{"formula": "CoIr8", "sg": "I4/mmm", "xc": "r²SCAN+SOC", "μ_orb of Co (spins ∥ c) [μ_B]": 0.064, "orbital contribution to the Co magnetic moment with spins oriented along the a axis [μ_B]": 0.055}
{"formula": "triclinic Ti₂O₉P₂", "sg": "P1̄", "case": "at 300 K", "xc": "r2SCAN meta-GGA", "lattice thermal conductivity along the a axis [W m-1 K-1]": 3.6, "lattice contribution to the b-axis thermal conductivity [W m-1 K-1]": 2.7, "κ_ph ∥ c [W m-1 K-1]": 3.9}
{"formula": "rhombohedral Ti₄ZrSe₈", "sg": "R3̄m", "xc": "r2SCAN meta-GGA", "Curie–Weiss temperature [K]": -41}
{"formula": "orthorhombic HgLaRbSe₃", "sg": "Cmcm", "xc": "r²SCAN+rVV10", "EFG tensor eigenvalue V_zz for Hg [×10²¹ V/m²]": -19.8, "asymmetry parameter η of the Hg EFG tensor": 0.26, "abs(C_Q) for Hg [MHz]": 185, "highest nuclear quadrupole resonance frequency of mercury [MHz]": 93.7}